Computed values

We ran rev-vdW-DF2//r²SCAN+rVV10 on SiH2(NHtBu)2 adsorbed on hydroxylated anatase TiO2(001), with 4.7 terminal OH per nm² (coverage 0.39 per nm², reacted: its Si on 1 O, rearranged, and in the adsorbate 1 Si-H bond opened and 1 N-H bond formed) (remark: not checked against measurements; electrons probably enter the slab's conduction band, so it's sensitive to the cell and method; the real surface's reconstruction is left out; other products may be lower) and found that its adsorption energy of the reacted state relative to the gas-phase molecule (negative if exothermic) is -1.58 eV.
We ran HSE06-D3//r²SCAN+rVV10 on C2H4 adsorbed on Si0.5Ge0.5(100)-(2×1), with one H on each dimer atom (coverage 0.82 per nm², reacted: C2H5 (with H from the surface, on Si)) (remark: not checked against measurements; one random arrangement of the alloy; other products may be lower) and found that its adsorption energy of the reacted state relative to the gas-phase molecule (negative if exothermic) is -1.75 eV.
We ran r²SCAN+rVV10 on AlMe3 adsorbed on bare Ta(110) (coverage 0.81 per nm², reacted: split into AlC2H5 (on Ta), H (on Ta) and CH3 (on Ta), 1 Al-C and 1 C-H bonds opened) (remark: this method missed its lab check; counts from the monomer, though the vapour can be largely dimers; other products may be lower) and found that its adsorption energy of the reacted state relative to the gas-phase molecule (negative if exothermic) is -4.01 eV.
We ran ωB97M-V//r²SCAN+rVV10 on HF adsorbed on bare bixbyite Y2O3(111) (coverage 0.52 per nm², reacted: split into F (on Y) and H (on O), 1 F-H bond opened) (remark: not checked against measurements) and found that its adsorption energy of the reacted state relative to the gas-phase molecule (negative if exothermic) is -3.18 eV.
When H2S(ads) on clean Mo(110) (coverage 0.89 per nm², reacted: split into S (on Mo) and 2 × H (on Mo), 2 S-H bonds opened) is calculated with vdW-DF2 (remark: the same calculation in r2SCAN+rVV10 missed its lab check; other products may be lower), the adsorption energy of the reacted state relative to the gas-phase molecule (negative if exothermic) is -3.70 eV.
We ran r²SCAN+rVV10 on SiH3(NMe2) adsorbed on bare rutile SnO2(110) (coverage 0.78 per nm², reacted: split into SiC2H8N (on O) and H (on O), 1 Si-H bond opened) (remark: not checked against measurements; electrons probably enter the slab's conduction band, so it's sensitive to the cell and method; depends on the slab's thickness; other products may be lower) and found that its adsorption energy of the reacted state relative to the gas-phase molecule (negative if exothermic) is -3.56 eV.
We ran vdW-DF2 on HCl adsorbed on W(110)-(2×1)-O with 0.5 ML O in threefold hollows (coverage 0.88 per nm², reacted: split into Cl (on W) and H (on W), 1 Cl-H bond opened) (remark: not checked against measurements; other products may be lower) and found that its adsorption energy of the reacted state relative to the gas-phase molecule (negative if exothermic) is -1.45 eV.
When SiMe3(NEt2) adsorbed on Ru(0001), with a full layer of H in fcc hollows (coverage 0.99 per nm², reacted: SiC7H20N (with H from the surface, unbound)) is calculated with vdW-DF2 (remark: not checked against measurements; other products may be lower), the adsorption energy of the reacted state relative to the gas-phase molecule (negative if exothermic) is -0.56 eV.
We ran rev-vdW-DF2 on H2O adsorbed on bare cubic TaN(100), distorted (coverage 0.65 per nm², reacted: split into OH (on Ta) and H (on N), 1 O-H bond opened) (remark: the same calculation in r2SCAN+rVV10 missed its lab check; the thin slab distorts; the surface is metastable, as it has a lower form; other products may be lower) and found that its adsorption energy of the reacted state relative to the gas-phase molecule (negative if exothermic) is -2.55 eV.
When Cr(CO)6(ads) on clean Rh(111) (coverage 1.01 per nm², reacted: split into CrC4O4 (on Rh) and 2 × CO (on Rh), 2 Cr-C bonds opened) is calculated with r²SCAN+rVV10 (remark: this method missed its lab check; other products may be lower), the adsorption energy of the reacted state relative to the gas-phase molecule (negative if exothermic) is -4.52 eV.
We ran RPBE-D3//r²SCAN+rVV10 on acetylacetone (enol) adsorbed on hydroxylated monoclinic ZrO2(-111), with 4.5 bridging OH per nm² (coverage 0.75 per nm², reacted: split into C5H7O2 (on Zr) and H (on O), 1 O-H bond opened) (remark: not checked against measurements; other products may be lower) and found that its adsorption energy of the reacted state relative to the gas-phase molecule (negative if exothermic) is -1.32 eV.
When InMe3 adsorbed on chlorinated monoclinic HfO2(-111), with 2.3 terminal Cl and 6.9 bridging Cl per nm² (coverage 0.76 per nm², reacted: split into InCH3 (unbound) and C2H6 (unbound), 2 In-C bonds opened and 1 C-C bond formed) is calculated with RPBE-D3//r²SCAN+rVV10 (remark: not checked against measurements; other products may be lower), the adsorption energy of the reacted state relative to the gas-phase molecule (negative if exothermic) is -0.98 eV.
We ran HSE06-D3//r²SCAN+rVV10 on H2S adsorbed on GaAs(110), with one OH on each top Ga and one H on each top As (coverage 0.74 per nm², reacted: split into SH (on Ga) and H (on O), 1 S-H bond opened) (remark: not checked against measurements; the surface is metastable, as it has a lower form; other products may be lower) and found that its adsorption energy of the reacted state relative to the gas-phase molecule (negative if exothermic) is -0.64 eV.
When ClF3 on the bare CoSi2(111) surface, terminated by a complete Si-Co-Si trilayer (coverage 0.91 per nm², reacted: split into Cl (on Si) and 3 × F (on Si), 3 Cl-F bonds opened) is calculated with vdW-DF2 (remark: not checked against measurements; the slab relaxes otherwise than in r2SCAN+rVV10; distant slab atoms move, so it may depend on the cell's size), the adsorption energy of the reacted state relative to the gas-phase molecule (negative if exothermic) is -11.63 eV.
When hexafluorobutadiene adsorbed on bare NiSi(010), in the setting Pnma, whose b is the shortest axis (coverage 0.89 per nm², reacted: split into C4F5 (on Ni and Si) and F (on Si), 1 C-F bond opened) is calculated with vdW-DF2 (remark: not checked against measurements; the thin slab distorts; the surface is metastable, as it has a lower form; other products may be lower), the adsorption energy of the reacted state relative to the gas-phase molecule (negative if exothermic) is -3.64 eV.
When AlMe2(OiPr) adsorbed on Ge(100)-(2×1), with one H on each dimer atom (coverage 0.78 per nm², reacted: its O on 1 Ge, its Al on 1 Ge, inserted into a surface bond, and in the surface 1 Ge-Ge bond opened) is calculated with HSE06-D3//r²SCAN+rVV10 (remark: not checked against measurements; counts from the monomer, though the vapour can be largely dimers; other products may be lower), the adsorption energy of the reacted state relative to the gas-phase molecule (negative if exothermic) is -0.83 eV.
We ran rev-vdW-DF2//r²SCAN+rVV10 on Hf(NMe2)4 adsorbed on 4H-SiC(0001), with one OH on each top Si atom (coverage 1.02 per nm², reacted: HfC8H25N4 (with H from the surface, on O)) (remark: not checked against measurements; an idealized termination; other products may be lower) and found that its adsorption energy of the reacted state relative to the gas-phase molecule (negative if exothermic) is -1.36 eV.
We ran ωB97M-V//r²SCAN+rVV10 on Si2H6 adsorbed on bare amorphous InGaZnO4 (coverage 0.86 per nm², reacted: split into SiOH3 (with O from the surface, unbound) and SiH3 (on O), 1 Si-Si bond opened) (remark: not checked against measurements; one small patch, and a learned potential made the glass; other products may be lower) and found that its adsorption energy of the reacted state relative to the gas-phase molecule (negative if exothermic) is -2.66 eV.
When PCl3 on unpassivated C54-TiSi2(001) (coverage 0.64 per nm², reacted: split into P (on Si and Ti) and 3 × Cl (on Ti), 3 P-Cl bonds opened) is calculated with r²SCAN+rVV10 (remark: not checked against measurements; the thin slab distorts; the surface is metastable, as it has a lower form; other products may be lower), the adsorption energy of the reacted state relative to the gas-phase molecule (negative if exothermic) is -7.56 eV.
When atomic O adsorbed on α-cristobalite SiO2(101) with 4.9 OCH3 per nm² (coverage 0.61 per nm², reacted: OH (with H from the surface, on C)) is calculated with r²SCAN+rVV10 (remark: not checked against measurements), the adsorption energy of the reacted state relative to the gas-phase molecule (negative if exothermic) is -4.87 eV and the reactive adsorption energy (against half a free O2 molecule) is -2.04 eV.
When Co(CO)3(NO) on the 2×1 reconstructed Si(100) surface terminated by one H per dimer atom (coverage 0.85 per nm², reacted: 1 of its O on 1 Si, its N on 1 Si, inserted into a surface bond, and in the surface 1 Si-Si bond opened) is calculated with rev-vdW-DF2//r²SCAN+rVV10 (remark: not checked against measurements; other products may be lower), the adsorption energy of the reacted state relative to the gas-phase molecule (negative if exothermic) is -0.38 eV.
When COS adsorbed on the clean NiAl(110) surface (coverage 1.08 per nm², reacted: split into CO (on Ni) and S (on Al and Ni), 1 S-C bond opened) is calculated with vdW-DF2 (remark: the same calculation in r2SCAN+rVV10 missed its lab check; other products may be lower), the adsorption energy of the reacted state relative to the gas-phase molecule (negative if exothermic) is -1.68 eV.
When B2H6(ads) on clean Pt(111) (coverage 0.94 per nm², reacted: split into B2H3 (on Pt) and 3 × H (on Pt), 4 B-H bonds opened) is calculated with RPBE (remark: the same calculation in r2SCAN+rVV10 missed its lab check), the adsorption energy of the reacted state relative to the gas-phase molecule (negative if exothermic) is -1.79 eV.
When HfCl4 on hydroxylated bixbyite In2O3(111) with 3.4 bridging OH per nm² (coverage 0.56 per nm², reacted: split into HfCl3 (on In and O) and Cl (on In), 1 Hf-Cl bond opened) is calculated with r²SCAN+rVV10 (remark: not checked against measurements; other products may be lower), the adsorption energy of the reacted state relative to the gas-phase molecule (negative if exothermic) is -3.58 eV.
We ran rev-vdW-DF2//r²SCAN+rVV10 on F2 adsorbed on the clean Cu2O(111) surface (coverage 0.81 per nm², reacted: split into 2 × F (on Cu), 1 F-F bond opened) (remark: not checked against measurements; its spin isn't that in which it was relaxed; the gap nearly closes, so it's sensitive to the cell and method; distant slab atoms move, so it may depend on the cell's size; the surface is metastable, as it has a lower form) and found that its adsorption energy of the reacted state relative to the gas-phase molecule (negative if exothermic) is -5.79 eV.
When AlEt3 adsorbed on bare β-Ga2O3(010) (coverage 0.73 per nm², reacted: split into AlC4H10 (on Ga and O) and C2H5 (on Ga), 1 Al-C bond opened) is calculated with HSE06-D3//r²SCAN+rVV10 (remark: not checked against measurements; counts from the monomer, though the vapour can be largely dimers; the surface is metastable, as it has a lower form; other products may be lower), the adsorption energy of the reacted state relative to the gas-phase molecule (negative if exothermic) is -5.25 eV.
We ran RPBE-D3//r²SCAN+rVV10 on TiCl4 adsorbed on fluorinated α-Al2O3(1-102) with 8.2 terminal F and 8.2 bridging F per nm² (coverage 0.82 per nm², reacted: split into TiCl3 (on F) and Cl (on Al), 1 Ti-Cl bond opened) (remark: not checked against measurements; the surface is metastable, as it has a lower form; other products may be lower) and found that its adsorption energy of the reacted state relative to the gas-phase molecule (negative if exothermic) is -1.93 eV.
When MoO2Cl2 adsorbed on fluorinated wurtzite ZnO(10-10), with 11.9 F per nm² (coverage 0.75 per nm², reacted: split into MoO2Cl (on F, O and Zn) and Cl (on Zn), 1 Mo-Cl bond opened) is calculated with rev-vdW-DF2//r²SCAN+rVV10 (remark: not checked against measurements; the surface is metastable, as it has a lower form; other products may be lower), the adsorption energy of the reacted state relative to the gas-phase molecule (negative if exothermic) is -1.02 eV.
When acetic acid adsorbed on AlN(0001), with NH2 on three in four of the top Al atoms and NH3 on the rest (coverage 1.00 per nm², reacted: split into C2H3O2 (unbound) and H (on N), 1 O-H bond opened) is calculated with r²SCAN+rVV10 (remark: not checked against measurements; the slab has an unscreened polarization field; other products may be lower), the adsorption energy of the reacted state relative to the gas-phase molecule (negative if exothermic) is -0.89 eV.
When AlMe2Cl on clean Re(0001) (coverage 0.95 per nm², reacted: split into AlC2H6 (on Re) and Cl (on Re), 1 Al-Cl bond opened) is calculated with vdW-DF2 (remark: the same calculation in r2SCAN+rVV10 missed its lab check; counts from the monomer, though the vapour can be largely dimers; other products may be lower), the adsorption energy of the reacted state relative to the gas-phase molecule (negative if exothermic) is -0.87 eV.
We ran rev-vdW-DF2 on Hf(OtBu)4 adsorbed on TiN(111), with a full layer of O in the places of the next N, and H on one O in three (coverage 0.62 per nm², reacted: HfC16H38O4 (with H2 from the surface, on O)) (remark: not checked against measurements; an idealized termination; other products may be lower) and found that its adsorption energy of the reacted state relative to the gas-phase molecule (negative if exothermic) is -1.91 eV.
We ran vdW-DF2 on H2O2 adsorbed on bare RuAl(110) (coverage 1.00 per nm², reacted: split into 2 × OH (on Al and Ru), 1 O-O bond opened) (remark: the same calculation in r2SCAN+rVV10 missed its lab check; other products may be lower) and found that its adsorption energy of the reacted state relative to the gas-phase molecule (negative if exothermic) is -4.95 eV.